Compound	Symmetry	System	Theory	γ_surf [J m⁻²]
Sr4Pd5P5	Cmcm	(152) surface, ending in 2 P over 2 P and PdP	r²SCAN	0.8